Computed values

crystal; space group; method; plasma frequency [eV]; rms Fermi velocity [×10⁵ m/s]; resistivity times mean free path [×10⁻¹⁶ Ω m²]; lowest plasma frequency [eV]; highest plasma frequency [eV]; resistivity times mean free path along best axis [×10⁻¹⁶ Ω m²]
Mn2Pd3Pt2; C2/m; r²SCAN; 2.82; 2.31; 18.0; 2.43; 3.28; 14.0
MnAl6; Cmcm; r²SCAN; 3.08; 4.31; 24.3; 2.78; 3.53; 19.9
Hf3Pd12Au; P4/mmm; r²SCAN; 3.68; 5.91; 23.7; 2.47; 4.15; 19.1
Mo2MnSnN; P4/mmm; r²SCAN; 4.28; 4.39; 12.6; 4.23; 4.38; 12.1